Calculated properties

bare TiN(100) versus amorphous SiO2 with 4.1 OH per nm², initial uptake of (benzene)(1,3-cyclohexadiene)ruthenium after the inhibitor bis(dimethylamino)dimethylsilane (100 Pa; a full layer wherever it stays), precursor at 10 Pa
functional: transition-state theory on rev-vdW-DF2//r2SCAN+rVV10 (no better than guessing on published processes)
remark: this method missed its lab check on sticking probabilities; first steps on ideal surfaces, not a film's selectivity; one patch of a glass that a learned potential made; the limits are for a further step that takes 1 s or no time; the slab has a lower form; this approach missed its lab check on selectivity; uptake on SiO2 is rough; uptake on TiN(100) is rough
lower bound of log10 of the TiN(100)-to-SiO2 uptake-rate ratio at 150 °C: 24.8
lower bound of log10 of the TiN(100)-to-SiO2 uptake-rate ratio at 250 °C: 21.1
upper estimate of the log10 relative uptake rate, TiN (100) versus SiO2, at 150 °C: 30.5
upper estimate of the log10 relative uptake rate, TiN (100) versus SiO2, at 250 °C: 28.3